Calculated properties

ωB97M-V/SMD//B3LYP-D4 predicts that Si-H oxidation of SiH₃-H by H₂SO₅(aq) (3 additional explicit water molecules, 1 M preassociated etchant, single-step oxidation) (remark: this method missed its lab check; probably too high, as this functional overestimates saddles with a long O-O bond) has an electronic energy of the transition state relative to the separated reactants (Si-O forms, H-O forms, Si-H breaks, O-O breaks and 2 H transfers) of 119.1 kJ/mol. RPBE-D3//r2SCAN+rVV10 gives HNMe2 adsorbed on Si(100)-(2×1), with one Br on each dimer atom (molecular adsorption, coverage 0.85 nm⁻²) (remark: not checked against measurements) an E_ads (negative for stable adsorption) of -0.30 eV. HSE06 on r2SCAN geometries gives an O atom (bonded to 3 Ga; 2.54 Å from the defect) at an O vacancy holding two H (charge 0; as two H on metals; the missing O was bonded to 2 Ga and 2 Zn; nearest metals Zn at 1.7 Å, Ga at 2.0 Å, Ga at 2.2 Å, Zn at 2.4 Å and Zn at 3.5 Å) in amorphous Ga-Zn mixed oxide with a molar Ga-to-Zn ratio of 2:1 (remark: such values missed their lab check; a learned potential made the glass) a nuclear quadrupole coupling constant C_Q of ¹⁷O of 5.91 MHz. r2SCAN+rVV10 predicts that the (010) 180° DW in polar Pca21-phase HfO₂ (tetragonal motif preserved, 0.5 u.c. polar-layer shift, strains ε_aa = +1.5% and ε_bb = 0% transverse to the polarization) has an average bond length of Hf in the domain interior of 2.151 angstrom, an average hafnium bond length at the domain wall of 2.189 angstrom and an average bond distance around Hf in the transition state of domain-wall migration of 2.134 angstrom. ωB97X-D3(BJ) gives the transition state of the gas-phase protolysis Ti(CH3)Cl3 + HI → TiCl3I + CH4 (singlet path) a d(H–C) of the forming bond of 1.67 angstrom and a H–C Mayer bond order (forming bond) of 0.16. r2SCAN meta-GGA gives substitutional B on the C site next to substitutional vanadium on the Si site in 4H-SiC (most stable geometry for each charge state) (remark: the pair may not be bound; not checked against measurements) a transition level ε(-/2-) measured from the VBM of 2.58 eV, a pressure dependence of the (-1/-2) level above E_V, d(E_T − E_V)/dP of 14 meV/GPa and a d(E_C − E_T)/dp, -1/-2 level of -12 meV/GPa. PBEsol with a finer k-mesh on r2SCAN+rVV10 geometries gives a short-circuited NbN(111)/Al₀.₈₆Sc₀.₁₄N(0001)/NbN(111) capacitor with a wurtzite film and N-terminated electrodes (thickness: 8 cation planes, alloy ordering: zigzag chains of the minority cation, electrodes: B1 NbN strained to the film, domain state: single) (remark: the same calculation in HSE06 missed its lab check; an electrode reconstructed; an interface reacted) an electron SBH at the interface on the tail side of the polarization vector of 2.71 eV, an n-type SBH (polarization into the interface) of 2.16 eV, a p-type SBH (polarization away from the interface) of 0.42 eV and a hole Schottky barrier height with polarization pointing toward the interface of 0.96 eV. r2SCAN meta-GGA predicts that an H atom (neighbours Zn at 1.63 Å (which has 3 O), Zn at 1.66 Å (4 O); nearest O at 2.44 and 2.51 Å) at interstitial H (charge -1; as H on metal; nearest metals Zn at 1.6 Å, Zn at 1.7 Å, Zn at 2.8 Å, Zn at 2.8 Å and Ga at 3.0 Å) in non-crystalline In–Ga–Zn oxide with [In]:[Ga]:[Zn] = 2:1:3 (remark: such values missed their lab check, which had only other elements; a learned potential made the glass; usually not the lowest form at this charge) has a ²H QCC (C_Q) of 0.062 MHz and an asymmetry η_Q of the quadrupole coupling tensor of 0.49.